4H-SiC, Na at the C position, 4H, hexagonal C site, q=+2, 1 unpaired e⁻, Na displaced into a vacancy–interstitial pair-like geometry by r2SCAN => Na self-force constant along the softest principal axis 3.6 eV/Å², middle eigenvalue of the on-site force-constant matrix of Na 10.3 eV/Å², on-site force constant of Na along the stiffest direction 15.7 eV/Å²